HfTa3Nb2Ru6 in P4mm by optB88-vdW → volume per atom 16.3 Å³ per atom